[DFT-PBEsol] Mg2SiO4 [P-3m1], uniaxial [0001] strain of +2%: energy relative to the unstrained cell = 3.998 meV/atom, uniaxial stress, positive in tension = 6.145 GPa
[DFT-r2SCAN] A7 Sb, +2.4% (0001) biaxial strain: energy relative to the unstrained cell = 11.11 meV/atom, mean in-plane stress, positive in tension = 2.278 GPa